First-principles data

1. zinc-blende aluminium antimonide, Ni_i: HSE06 (remark: a lower state may be missing; spin-orbit coupling matters here, and is left out; less sure for a partly filled d or f shell; a charge may not be stable; this method missed its lab check) (0/-2) thermodynamic transition level above the valence band edge 1.62 eV, (0/-2) thermodynamic transition level below the conduction band edge 0.13 eV